compound, symmetry, system, method, remark, result
tetragonal InBSb2, P-4m2, biaxially strained by -1% in the (001) plane, PBE, -, strain normal to the (001) plane 0.794 %
hexagonal AgAu4Pd, P-6m2, under 3 GPa, PBEsol, doubtful, density of states within about 0.2 eV of the Fermi level 0.336 states/eV per atom
rhombohedral ordered CdS0.75Te0.25, R-3m, -, PET-OMAD-S (machine-learned potential), -, volume 21.4 Å³ per atom
pyrite-type CdSe2, -, "(001) in-plane biaxial strain of +2%, no out-of-plane cell relaxation", PBEsol, -, mean electron mass 0.39 electron masses